vdW-DF2 predicts that Li3NiH6 (space group C2/m) has a N(E) within ~0.2 eV of EF of 0.179 states/eV per atom.
r²SCAN gives Ge₃Si₆C (space group Imm2) (keeping the Sn₃Si₆C lattice) a N(E) within ~0.2 eV of EF of 0.029 states/eV per atom.
BEEF-vdW predicts that NbRh₃ (space group P6₃/mmc) has a N(E) within ~0.2 eV of EF of 0.729 states/eV per atom.
DFT-LDA gives CoNiAl₂ (space group Pmma) ((010)-plane biaxial strain: +2%) a N(E) within ~0.2 eV of EF of 0.502 states/eV per atom.
r²SCAN+D3(BJ) predicts that In₃Te₄ (space group R3̄m) (uniaxial strain ε = -1.5% along [0001]) has a N(E) within ~0.2 eV of EF of 0.196 states/eV per atom, an E(ε) − E(0) of 0.724 meV/atom and a tension-positive uniaxial stress of -0.505 GPa.
r²SCAN gives Ca₂Co₂N₃ (space group C2/m) a N(E) within ~0.2 eV of EF of 0.684 states/eV per atom, a spin polarisation near the Fermi level of -7.95 % and a maximum site-projected spin moment of 1.328 μ_B.
LDA (VWN) gives MgLuPd₄In₂ (space group R3̄m) (under uniaxial strain of +1.5% in the [0001] direction, other dimensions fixed) a N(E) within ~0.2 eV of EF of 0.385 states/eV per atom.
r²SCAN gives HfZrAg₄ (space group Immm) a N(E) within ~0.2 eV of EF of 0.625 states/eV per atom.